{"compound": "disilicon dinitride oxide", "space_group": "Cmc21, #36", "system": "V_{O}, charge -1, spin 1/2, about C1 symmetry, nucleus: N with 3 Si at 1.71 to 1.84 Å, 1.84 Å from the atom with the most spin", "method": "DFT-HSE06", "atomic p spin population ρ_p (PAW sphere) [electrons]": 0.015}
{"compound": "monoclinic zirconia", "system": "Zr_{i}, charge +1, spin 1/2, about C1 symmetry, nucleus: O with 4 Zr at 2.13 to 2.28 Å, 3.41 Å from the atom with the most spin", "method": "DFT-HSE06", "atomic p spin population ρ_p (PAW sphere) [electrons]": 0.009}
{"compound": "monoclinic gallium oxide", "system": "Fe_{Ga}, charge +1, spin 2, on the Ga site with 6 O at a mean 2.00 Å, about C1 symmetry, nucleus: O with 3 Ga at 1.90 to 2.18 Å and 1 Fe at 1.91 Å, 1.91 Å from the atom with the most spin", "method": "DFT-HSE06", "remark": "the ground state is unsure", "atomic p spin population ρ_p (PAW sphere) [electrons]": -0.038}
{"compound": "magnesium oxide", "space_group": "Fm-3m, #225", "system": "V_{Mg}–V_{O} complex, charge +1, spin 1/2, about C4v symmetry, nucleus: O with 6 Mg at 2.08 to 2.14 Å, 2.95 Å from the atom with the most spin, mean of 4 alike", "method": "DFT-HSE06", "atomic p spin population ρ_p (PAW sphere) [electrons]": 0.025}
{"compound": "wurtzite AlN", "space_group": "P63mc", "system": "O on N's site next to a vacancy of N, charge +1, spin 1/2, about Cs symmetry, nucleus: O with 4 Al at 1.90 to 1.99 Å, part of the defect, 1.99 Å from the atom with the most spin", "method": "DFT-HSE06", "atomic p spin population ρ_p (PAW sphere) [electrons]": 0.035}
{"compound": "HfZrO4", "space_group": "Pc", "system": "Sb on Hf's site, polar orthorhombic phase, Hf and Zr in alternate (001) planes, charge -2, spin 1/2, about C1 symmetry, nucleus: O with 2 Zr at 2.11 to 2.16 Å, 1 Hf at 2.19 Å and 1 Sb at 2.36 Å, 5.43 Å from the atom with the most spin", "method": "DFT-HSE06", "remark": "this charge is never the stable one; a lower, rearranged state exists", "atomic p spin population ρ_p (PAW sphere) [electrons]": 0.003}
{"compound": "IGZO", "space_group": "P2/m, #10", "system": "Al_{Ga}–Zn_{Ga} complex, Ga and Zn ordered in rows, charge 0, spin 1/2, about Cs symmetry, nucleus: O with 1 Al at 1.93 Å and 3 Zn at 1.99 to 2.00 Å, 2.51 Å from the atom with the most spin", "method": "DFT-HSE06", "atomic p spin population ρ_p (PAW sphere) [electrons]": 0.096}
{"compound": "rutile (titanium dioxide)", "system": "Cu_{Ti}, charge 0, spin 3/2, about C1 symmetry, nucleus: O with 2 Ti at 1.88 to 1.93 Å and 1 Cu at 1.99 Å, 1.99 Å from the atom with the most spin, mean of 3 alike", "method": "DFT-HSE06", "remark": "a lower, rearranged state exists", "atomic p spin population ρ_p (PAW sphere) [electrons]": 0.128}
{"compound": "4H-SiC", "space_group": "P63mc", "system": "interstitial O next to interstitial O, 4H polytype, charge +1, spin 1/2, about Cs symmetry, nucleus: O with 1 C at 1.42 Å and 1 Si at 1.58 Å, part of the defect, 2.27 Å from the atom with the most spin", "method": "DFT-HSE06", "remark": "this charge is never the stable one", "atomic p spin population ρ_p (PAW sphere) [electrons]": 0.023}
{"compound": "baddeleyite-type hafnium oxide", "system": "C_{O}–N_{O} complex, charge 0, spin 1/2, on the O site with 4 Hf at a mean 2.20 Å and the O site with 3 Hf at a mean 2.08 Å, about C1 symmetry, nucleus: O with 3 Hf at 2.02 to 2.14 Å, 3.1 Å from the atom with the most spin", "method": "DFT-HSE06", "remark": "this charge is never the stable one", "atomic p spin population ρ_p (PAW sphere) [electrons]": 0.008}
{"compound": "α-quartz silica", "space_group": "P3221, #154", "system": "V_{Si}–H_{i} complex, charge +1, spin 1, about C1 symmetry, nucleus: O with 1 O at 1.21 Å, part of the defect and with the most spin", "method": "DFT-HSE06", "atomic p spin population ρ_p (PAW sphere) [electrons]": 0.841}
{"compound": "alpha-Al2O3", "space_group": "R-3c", "system": "vacancy of O next to a vacancy of O, charge +1, spin 1/2, about Ci symmetry, nucleus: O with 4 Al at 1.85 to 2.00 Å, 1.95 Å from the atom with the most spin, mean of 2 alike", "method": "DFT-HSE06", "atomic p spin population ρ_p (PAW sphere) [electrons]": 0.016}
{"compound": "beta-silicon nitride", "system": "Ge_{Si}–V_{N} complex, charge 0, spin 1/2, on the N site with 3 Si at a mean 1.73 Å, about Cs symmetry, nucleus: N with 3 Si at 1.74 to 1.75 Å, 1.74 Å from the atom with the most spin", "method": "DFT-HSE06", "atomic p spin population ρ_p (PAW sphere) [electrons]": 0.014}
{"compound": "wurtzite zinc oxide", "system": "Li_{Zn}–V_{Zn} complex, charge -2, spin 1/2, about C1 symmetry, nucleus: O with 3 Zn at 1.93 to 1.94 Å and 1 Li at 1.96 Å, 2.95 Å from the atom with the most spin", "method": "DFT-HSE06", "atomic p spin population ρ_p (PAW sphere) [electrons]": 0.023}
{"compound": "h-boron nitride", "system": "O_{N}, at the measured lattice, charge 0, spin 1/2, about Cs symmetry, nucleus: O with 3 B at 1.44 to 1.61 Å, part of the defect, 1.61 Å from the atom with the most spin", "method": "DFT-HSE06", "atomic p spin population ρ_p (PAW sphere) [electrons]": 0.019}
{"compound": "alpha-quartz GeO2", "space_group": "P3121", "system": "B on Ge's site, charge 0, spin 1/2, about C1 symmetry, nucleus: O with 1 Ge at 1.78 Å, with the most spin", "method": "DFT-HSE06", "atomic p spin population ρ_p (PAW sphere) [electrons]": 0.743}
{"compound": "wurtzite gallium nitride", "space_group": "P63mc, #186", "system": "N_{Ga}, charge +1, spin 1/2, about C3v symmetry, nucleus: N with 3 N at 1.45 Å, part of the defect and with the most spin", "method": "DFT-HSE06", "atomic p spin population ρ_p (PAW sphere) [electrons]": 0.367}
{"compound": "rutile tin dioxide", "space_group": "P42/mnm, #136", "system": "Fe_{Sn}, charge 0, spin 2, about D2h symmetry, nucleus: O with 3 Sn at 2.05 to 2.07 Å, 4.69 Å from the atom with the most spin, mean of 2 alike", "method": "DFT-HSE06", "atomic p spin population ρ_p (PAW sphere) [electrons]": 0.006}
{"compound": "hafnon (hafnium silicate)", "system": "Al_{Si}, charge +1, spin 1, about C2 symmetry, nucleus: O with 1 Si at 1.63 Å and 2 Hf at 2.13 to 2.27 Å, 2.77 Å from the atom with the most spin, mean of 2 alike", "method": "DFT-HSE06", "remark": "a lower, rearranged state exists", "atomic p spin population ρ_p (PAW sphere) [electrons]": 0.025}
{"compound": "bixbyite indium oxide", "system": "F_{O}–N_{O} complex, charge +1, spin 1/2, about C1 symmetry, nucleus: O with 4 In at 2.11 to 2.26 Å, 2.91 Å from the atom with the most spin", "method": "DFT-HSE06", "atomic p spin population ρ_p (PAW sphere) [electrons]": 0.034}
{"compound": "cubic yttrium oxide", "system": "V_{Y}, charge -2, spin 1/2, on the Y site with 6 O at a mean 2.28 Å, about C1 symmetry, nucleus: O with 4 Y at 2.26 to 2.33 Å, 2.79 Å from the atom with the most spin", "method": "DFT-HSE06", "remark": "this charge is never the stable one", "atomic p spin population ρ_p (PAW sphere) [electrons]": 0.037}